HSE06-D3(BJ)//r2SCAN+rVV10 run on dimerized silicon (100)-(2×1) whose dimers each carry one hydrogen atom and one OH group, the latter always on the same side of the row, reaction O-H* + SiCl4 → O-SiCl3* + HCl (first ligand exchange), 1.18 nm² supercell (remark: its k-points omit Γ, so the gap may be too wide) finished: energy of the slab's lowest unoccupied state relative to the vacuum level after reaction and removal of any gas-phase product = -3.45 eV
r2SCAN+rVV10 run on (110)-oriented germanium in which every top surface atom carries one H atom, etch step (*Ge)(*GeH)2GeF + HF(g) + H2O(g) → (*Ge)(*GeH)GeF2 + *GeH2 + H2O(g) (HF breaking the Ge-Ge chain bond, with H2O as the proton's relay), 1.36 nm² surface cell (remark: its k-points omit Γ, so the gap may be too wide) finished: slab LUMO energy vs. vacuum after reaction, with any gas-phase product removed = -3.23 eV
HSE06-D3(BJ)//r2SCAN+rVV10 run on α-cristobalite SiO2(101) with 4.9 single silanols per nm², reaction O-AlEt2* + NH2 → O-AlEt(CH2CH2)* + NH3 (hydrogen abstraction by a radical; following O-H* + AlEt3 → O-AlEt2* + C2H6; the grafted Al is bonded to one O and one OH of the surface), 1.63 nm² cell finished: energy of the slab's lowest unoccupied state relative to the vacuum level after reaction and removal of any gas-phase product = -1.44 eV